Calculated properties

| Formula | Symmetry | Case | Functional | Remark | Result |
|---|---|---|---|---|---|
| NixMn1−xWO4 (x = 0.25) | P2/c, #13 | substitutionally disordered alloy | r²SCAN+U | - | mixing energy 3.5 meV/atom; interaction parameter 0.111 eV per shared site; net spin moment 0.00 μB/atom; density 7.40 g/cm³; volume above Vegard's law -0.2 % |
| CaSnxZr1−xO3 (x = 0.875) | Pnma, #62 | substitutionally disordered alloy | r²SCAN | - | mixing energy -1.6 meV/atom; interaction parameter -0.071 eV per shared site; density 5.43 g/cm³; volume above Vegard's law 0.0 % |
| NbxZr1−xB2 (x = 0.5) | P6/mmm, #191 | substitutionally disordered alloy | r²SCAN | - | mixing energy 3.7 meV/atom; interaction parameter 0.044 eV per shared site; density 6.47 g/cm³; volume above Vegard's law -0.2 % |
| Pb0.114Ge0.886Te | Fm-3m | random alloy | r²SCAN+rVV10 | The cell didn't keep the structure that is given, since the atoms of one kind of site moved 0.17 Å together, so its values are those of a distorted form | mixing energy -8.4 meV/atom; interaction parameter -0.166 eV per shared site; density 6.34 g/cm³; volume above Vegard's law 4.4 % |
| Cu2Zn0.25Fe0.75GeS4 | I-42m, #121 | substitutionally disordered alloy | r²SCAN | - | mixing energy -0.2 meV/atom; interaction parameter -0.010 eV per shared site; net spin moment 0.00 μB/atom; density 4.35 g/cm³; volume above Vegard's law -0.1 % |
| Ta0.722Mo0.278Si2 | P6222 | random alloy | r²SCAN | Its Ta was calculated without spin, though such an ion may have a moment. In our three tests the state with spin was the lower, so these values may be a wrong state's | mixing energy 9.8 meV/atom; interaction parameter 0.146 eV per shared site; density 8.38 g/cm³; volume above Vegard's law 0.0 % |
| V3Si0.75Sn0.25 | Pm-3n, #223 | substitutionally disordered alloy | r²SCAN | - | mixing energy 14.3 meV/atom; interaction parameter 0.305 eV per shared site; net spin moment 0.00 μB/atom; density 6.32 g/cm³; volume above Vegard's law -1.1 % |
| GexSr1−xTe (x = 0.257) | Fm-3m, #225 | substitutionally disordered alloy | r²SCAN+rVV10 | - | mixing energy 60.9 meV/atom; interaction parameter 0.638 eV per shared site; density 5.00 g/cm³; volume above Vegard's law 3.1 % |
| Ni3Si0.75Ge0.25 | Pm-3m, #221 | substitutionally disordered alloy | r²SCAN | - | mixing energy 1.7 meV/atom; interaction parameter 0.036 eV per shared site; density 8.47 g/cm³; volume above Vegard's law 0.0 % |
| Mg(VxAl1−x)2O4 (x = 0.25) | I41/amd, #141 | substitutionally disordered alloy | r²SCAN+U | - | mixing energy 10.6 meV/atom; interaction parameter 0.197 eV per shared site; density 3.75 g/cm³; volume above Vegard's law 0.2 % |
| Ni3Si0.5Ge0.5 | Pm-3m, #221 | substitutionally disordered alloy | r²SCAN | - | mixing energy 1.9 meV/atom; interaction parameter 0.030 eV per shared site; density 8.78 g/cm³; volume above Vegard's law 0.0 % |
| Nb3SeS3 | P63/m, #176 | substitutionally disordered alloy | r²SCAN | - | mixing energy 6.8 meV/atom; interaction parameter 0.064 eV per shared site; density 5.35 g/cm³; volume above Vegard's law 0.0 % |
| Mn0.5Co0.5Sn2 | I4/mcm | random alloy | r²SCAN | - | mixing energy 7.1 meV/atom; interaction parameter 0.085 eV per shared site; density 8.28 g/cm³; volume above Vegard's law 0.5 % |
| GdxY1−xTaO4 (x = 0.625) | C2/c, #15 | substitutionally disordered alloy | r²SCAN | - | mixing energy 0.7 meV/atom; interaction parameter 0.018 eV per shared site; density 8.34 g/cm³; volume above Vegard's law 0.0 % |
| PdxPt1−xSi (x = 0.75) | Pnma, #62 | substitutionally disordered alloy | r²SCAN | - | mixing energy -7.1 meV/atom; interaction parameter -0.076 eV per shared site; density 8.76 g/cm³; volume above Vegard's law 0.0 % |
| PbxV1−xO (x = 0.75) | P4/nmm, #129 | substitutionally disordered alloy | r²SCAN+rVV10 | - | mixing energy 32.8 meV/atom; interaction parameter 0.350 eV per shared site; density 8.28 g/cm³; volume above Vegard's law 3.4 % |
| TixHf1−xCuSn (x = 0.5) | P63mc, #186 | substitutionally disordered alloy | r²SCAN | - | mixing energy 3.5 meV/atom; interaction parameter 0.042 eV per shared site; net spin moment 0.00 μB/atom; density 9.25 g/cm³; volume above Vegard's law 0.7 % |
| Cd0.75Sn0.25Se | P63mc | random alloy | r²SCAN+rVV10 | The cell didn't keep the structure that is given, since its atoms moved up to 1.1 Å from their sites, so its values are those of a distorted form | mixing energy 24.7 meV/atom; interaction parameter 0.264 eV per shared site; density 5.56 g/cm³; volume above Vegard's law -3.0 % |
| ZnxCd1−xS (x = 0.891) | F-43m, #216 | substitutionally disordered alloy | r²SCAN | - | mixing energy 7.2 meV/atom; interaction parameter 0.149 eV per shared site; density 4.23 g/cm³; volume above Vegard's law -0.1 % |
| ScxCa1−xGe (x = 0.733) | Cmcm, #63 | substitutionally disordered alloy | r²SCAN | - | mixing energy 58.7 meV/atom; interaction parameter 0.601 eV per shared site; density 4.75 g/cm³; volume above Vegard's law -0.6 % |
| Cu2ZnGe0.375Sn0.625S4 | I-42m, #121 | substitutionally disordered alloy | r²SCAN | - | mixing energy 2.8 meV/atom; interaction parameter 0.095 eV per shared site; density 4.53 g/cm³; volume above Vegard's law 0.0 % |
| (TaxTi1−x)2GaC (x = 0.25) | P63/mmc, #194 | substitutionally disordered alloy | r²SCAN | - | mixing energy -29.4 meV/atom; interaction parameter -0.314 eV per shared site; density 7.38 g/cm³; volume above Vegard's law -0.2 % |
| Nb2Al0.5In0.5C | P63/mmc, #194 | substitutionally disordered alloy | r²SCAN | - | mixing energy 11.2 meV/atom; interaction parameter 0.179 eV per shared site; density 7.34 g/cm³; volume above Vegard's law 0.2 % |
| CuGa(Te1−xSex)2 (x = 0.104) | I-42d, #122 | substitutionally disordered alloy | r²SCAN+rVV10 | - | mixing energy 6.5 meV/atom; interaction parameter 0.139 eV per shared site; density 5.97 g/cm³; volume above Vegard's law 0.0 % |
| LaxY1−xVO3 (x = 0.375) | P21/c, #14 | substitutionally disordered alloy | r²SCAN+U | - | mixing energy 17.8 meV/atom; interaction parameter 0.380 eV per shared site; net spin moment 0.40 μB/atom; density 5.89 g/cm³; volume above Vegard's law 0.4 % |
| Ca2Ge0.5Si0.5O4 | Pnma | random alloy | r²SCAN | - | mixing energy 1.5 meV/atom; interaction parameter 0.041 eV per shared site; density 3.28 g/cm³; volume above Vegard's law 0.0 % |
| TaxV1−xRu (x = 0.733) | P4/mmm, #123 | substitutionally disordered alloy | r²SCAN | - | mixing energy -37.4 meV/atom; interaction parameter -0.383 eV per shared site; net spin moment 0.04 μB/atom; density 13.54 g/cm³; volume above Vegard's law 0.4 % |
| GdGa0.625Sc0.375O3 | Pnma | random alloy | r²SCAN | - | mixing energy 6.9 meV/atom; interaction parameter 0.146 eV per shared site; net spin moment 0.00 μB/atom; density 7.54 g/cm³; volume above Vegard's law 0.1 % |
| AlxMo1−xN (x = 0.938) | P63mc, #186 | substitutionally disordered alloy | r²SCAN | - | mixing energy 53.6 meV/atom; interaction parameter 1.831 eV per shared site; density 3.55 g/cm³; volume above Vegard's law 0.9 % |
| Sr1.5Ba0.5Ti6O13 | C2/m, #12 | substitutionally disordered alloy | r²SCAN+U | - | mixing energy 0.4 meV/atom; interaction parameter 0.020 eV per shared site; net spin moment 0.00 μB/atom; density 4.40 g/cm³; volume above Vegard's law 0.0 % |
| AlxB1−xN (x = 0.867) | P63mc, #186 | substitutionally disordered alloy | r²SCAN | - | mixing energy 112.5 meV/atom; interaction parameter 1.946 eV per shared site; density 3.31 g/cm³; volume above Vegard's law 0.4 % |
| PtxNi1−xTe2 (x = 0.75) | P-3m1, #164 | substitutionally disordered alloy | r²SCAN+rVV10 | - | mixing energy 5.4 meV/atom; interaction parameter 0.086 eV per shared site; density 9.41 g/cm³; volume above Vegard's law 0.4 % |